Computed values

* gaseous BrCN, name: cyanogen bromide: CCSD(T)//ωB97X-D3(BJ) vertical ionization potential 11.92 eV, IP_ad 11.80 eV
* gaseous GaCl2(dmae), name: dichloro(2-dimethylaminoethoxo)gallium: PBE0-D3(BJ)//ωB97X-D3(BJ) (remark: not checked against measurements) vertical ionization potential 9.48 eV, IP_ad 8.90 eV, adiabatic electron affinity (AEA) for forming the rearranged anion 0.44 eV, vertical detachment energy of the rearranged negative ion 3.04 eV
* gaseous PbH2, name: lead dihydride: r2SCAN-D4//ωB97X-D3(BJ) (remark: not checked against measurements) vertical ionization potential 8.92 eV, adiabatic IE to a weakly bound cationic complex of fragments 6.78 eV, electron affinity (vertical) 1.11 eV, electron affinity (adiabatic) 1.16 eV, vertical detachment energy of the anion 1.14 eV
* gaseous GaMe(OMe), name: methoxo(methyl)gallium: B2GP-PLYP-D3(BJ)//ωB97X-D3(BJ) (remark: not checked against measurements) vertical ionization potential 7.54 eV, IP_ad 6.51 eV, electron affinity (vertical) 0.96 eV, electron affinity (adiabatic) 1.38 eV, vertical detachment energy of the anion 1.65 eV
* gaseous Zn(allyl), name: (allyl)zinc: PBE0-D3(BJ)//ωB97X-D3(BJ) (remark: not checked against measurements) vertical ionization potential 7.02 eV, IP_ad 6.96 eV, electron affinity (vertical) 0.96 eV, electron affinity (adiabatic) 1.13 eV, vertical detachment energy of the anion 1.16 eV
* gaseous MeOCH2CH2OMe, name: 1,2-dimethoxyethane: r2SCAN-D4//ωB97X-D3(BJ) (remark: this method's mean absolute error is over its lab check's limit) vertical ionization potential 8.93 eV
* gaseous InMe(NEt2), name: (diethylamido)(methyl)indium: PBE0-D3(BJ)//ωB97X-D3(BJ) (remark: not checked against measurements) vertical ionization potential 6.99 eV, IP_ad 5.66 eV, electron affinity (vertical) 1.00 eV, electron affinity (adiabatic) 1.52 eV, vertical detachment energy of the anion 1.79 eV
* gaseous B(CF3)2, name: bis(trifluoromethyl)boron: ωB97M-V//ωB97X-D3(BJ) (remark: not checked against measurements) vertical ionization potential 10.35 eV, adiabatic ionization energy (rearranged cation) 5.49 eV, electron affinity (vertical) 1.64 eV
* gaseous Hf(SH)3, name: tris(sulfanyl)hafnium: r2SCAN-D4//ωB97X-D3(BJ) (remark: not checked against measurements) vertical ionization potential 7.38 eV, IP_ad 6.95 eV, electron affinity (vertical) 0.98 eV, adiabatic electron affinity (AEA) for forming the rearranged anion 3.47 eV, vertical detachment energy of the rearranged negative ion 4.42 eV
* gaseous In(iPr)2, name: diisopropylindium: r2SCAN-D4//ωB97X-D3(BJ) (remark: not checked against measurements) vertical ionization potential 6.35 eV, IP_ad 5.61 eV, electron affinity (vertical) 0.80 eV, electron affinity (adiabatic) 1.29 eV, vertical detachment energy of the anion 1.45 eV
* gaseous VCp, name: (cyclopentadienyl)vanadium: ωB97M-V//ωB97X-D3(BJ) vertical ionization potential 5.58 eV, IP_ad 5.54 eV
* gaseous TaCl(OMe), name: chloro(methoxo)tantalum: r2SCAN-D4//ωB97X-D3(BJ) (remark: not checked against measurements; a ground state's spin is unsure) vertical ionization potential 7.34 eV, IP_ad 7.09 eV, electron affinity (vertical) 0.57 eV, electron affinity (adiabatic) 0.62 eV, vertical detachment energy of the anion 0.82 eV
* gaseous SeOBr, name: bromooxoselenium: PBE0-D3(BJ)//ωB97X-D3(BJ) (remark: not checked against measurements) vertical ionization potential 9.55 eV, IP_ad 9.44 eV, electron affinity (vertical) 1.80 eV
* gaseous SbI2, name: antimony diiodide: r2SCAN-D4//ωB97X-D3(BJ) (remark: not checked against measurements) vertical ionization potential 7.71 eV, IP_ad 7.78 eV
* gaseous Sn(NEtMe), name: (ethylmethylamido)tin: CCSD(T)//ωB97X-D3(BJ) (remark: not checked against measurements) vertical ionization potential 6.28 eV, IP_ad 6.12 eV, electron affinity (vertical) 0.49 eV, electron affinity (adiabatic) 0.68 eV, vertical detachment energy of the anion 0.94 eV
* gaseous NbMe4, name: tetramethylniobium: PBE0-D3(BJ)//ωB97X-D3(BJ) (remark: not checked against measurements) vertical ionization potential 6.42 eV, IP_ad 6.10 eV, electron affinity (vertical) 0.36 eV, electron affinity (adiabatic) 0.68 eV, vertical detachment energy of the anion 0.97 eV
* gaseous HfCl(NH2)2, name: diamidochlorohafnium: r2SCAN-D4//ωB97X-D3(BJ) (remark: not checked against measurements) vertical ionization potential 6.70 eV, IP_ad 6.47 eV, electron affinity (vertical) 0.27 eV, electron affinity (adiabatic) 0.39 eV, vertical detachment energy of the anion 0.53 eV
* gaseous WCl5(C2H4), name: pentachloro(ethylene)tungsten: ωB97M-V//ωB97X-D3(BJ) (remark: not checked against measurements; far from the other functionals) vertical ionization potential 8.77 eV, IP_ad 8.58 eV
* gaseous GeMe2(OH)2, name: dihydroxydimethylgermane: ωB97M-V//ωB97X-D3(BJ) (remark: not checked against measurements) vertical ionization potential 10.47 eV, IP_ad 9.56 eV
* gaseous TiBr2, name: titanium dibromide: ωB97M-V//ωB97X-D3(BJ) vertical ionization potential 8.42 eV
* gaseous B(NHMe)3, name: tris(methylamino)borane: r2SCAN-D4//ωB97X-D3(BJ) (remark: this method's mean absolute error is over its lab check's limit) vertical ionization potential 7.68 eV
* gaseous SnH2Br, name: bromodihydridotin: r2SCAN-D4//ωB97X-D3(BJ) (remark: not checked against measurements) vertical ionization potential 8.62 eV, IP_ad 7.82 eV, electron affinity (vertical) 1.80 eV, electron affinity (adiabatic) 2.53 eV, vertical detachment energy of the anion 2.93 eV
* gaseous GaHEt, name: ethylhydridogallium: CCSD(T)//ωB97X-D3(BJ) (remark: not checked against measurements) vertical ionization potential 7.27 eV, IP_ad 6.35 eV, electron affinity (vertical) 0.71 eV, electron affinity (adiabatic) 1.12 eV, vertical detachment energy of the anion 1.43 eV
* gaseous SeCl(OiPr), name: chloro(isopropoxo)selenium: ωB97M-V//ωB97X-D3(BJ) (remark: not checked against measurements) vertical ionization potential 8.80 eV, electron affinity (vertical) 0.03 eV, electron affinity (adiabatic) 1.68 eV, vertical detachment energy of the anion 3.55 eV
* gaseous Ir(Me-amd)2, name: bis(N,N'-dimethylacetamidinato)iridium: PBE0-D3(BJ)//ωB97X-D3(BJ) (remark: not checked against measurements) vertical ionization potential 6.01 eV
* gaseous SiH2(NEtMe), name: (ethylmethylamido)dihydridosilicon: ωB97M-V//ωB97X-D3(BJ) (remark: not checked against measurements) vertical ionization potential 6.92 eV, IP_ad 6.12 eV, electron affinity (vertical) 0.39 eV, electron affinity (adiabatic) 1.18 eV, vertical detachment energy of the anion 1.97 eV
* gaseous SnHEt3, name: triethylhydridotin: r2SCAN-D4//ωB97X-D3(BJ) (remark: not checked against measurements) vertical ionization potential 8.58 eV, IP_ad 7.92 eV
* gaseous HfCp2(OMe)2, name: bis(cyclopentadienyl)dimethoxohafnium: r2SCAN-D4//ωB97X-D3(BJ) (remark: not checked against measurements) vertical ionization potential 7.60 eV, IP_ad 7.23 eV
* gaseous SnCl2(OH)2, name: dichlorodihydroxotin: ωB97M-V//ωB97X-D3(BJ) (remark: not checked against measurements) vertical ionization potential 12.01 eV, IP_ad 10.89 eV, electron affinity (vertical) 0.64 eV, electron affinity (adiabatic) 2.01 eV, vertical detachment energy of the anion 3.57 eV
* gaseous RuI(CO)2, name: dicarbonyliodoruthenium: ωB97M-V//ωB97X-D3(BJ) (remark: not checked against measurements) vertical ionization potential 8.76 eV, IP_ad 8.34 eV
* gaseous ZrCl3(O2CH), name: trichloro(formato)zirconium: B2GP-PLYP-D3(BJ)//ωB97X-D3(BJ) (remark: not checked against measurements) vertical ionization potential 11.53 eV, IP_ad 10.58 eV, electron affinity (vertical) 0.89 eV, electron affinity (adiabatic) 1.37 eV, vertical detachment energy of the anion 1.87 eV
* gaseous GaMeEt, name: ethyl(methyl)gallium: r2SCAN-D4//ωB97X-D3(BJ) (remark: not checked against measurements) vertical ionization potential 6.96 eV, IP_ad 5.93 eV, electron affinity (vertical) 0.52 eV, electron affinity (adiabatic) 0.92 eV, vertical detachment energy of the anion 1.17 eV